Computed values

When a surface Si atom (bonded to 3 N, and to O of the adsorbate; 1.5 Å below the adsorbate-free surface's top heavy atom) beside reacted O3 (split into O2 (on Si) and H2NO (with NH2 from the slab, with no bond to the surface)) on (0001) face of beta-Si₃N₄ bearing 6.0 NH₂ and 6.0 NH species per square nanometre (areal coverage of 0.67 per square nanometer) is calculated with r2SCAN+rVV10 (remark: other products may be lower), the shortest Si-N bond distance is 1.70 angstrom, the longest Si-N bond distance is 1.72 angstrom and the silicon–oxygen bond distance to the adsorbate is 1.72 angstrom.

We ran r2SCAN with a full core hole on an O atom (neighbours Zn at 1.99 Å (which has 4 O), Zn at 2.00 Å (4 O), Ga at 2.06 Å (5 O), In at 2.25 Å (5 O); 2.3 Å from the defect) at an O vacancy (charge +2; the missing O was bonded to 1 In, 1 Ga and 2 Zn; nearest metals Zn at 1.8 Å, Zn at 1.8 Å, Ga at 2.7 Å, In at 3.0 Å and Zn at 3.0 Å) in amorphous InGaZnO₄ cooled from the melt at 3 K/ps (1 eV broadening, energies calibrated against the measured ZnO peak) (remark: such values missed their lab check; a learned potential made the glass; includes a lasting rearrangement of the glass) and found that its E_onset (O K-edge, σ = 0.25 Mb) is 531.81 eV, its center of mass of the O K-edge XAS spectrum between 528 and 548 eV is 538.37 eV, its position of the 1st of 3 absorption peaks at the O K edge is 533.6 eV, its photon energy of O K-edge absorption peak 2 of 3 is 536.2 eV and its photon energy at the 3rd of 3 O K-edge absorption maxima is 540.6 eV.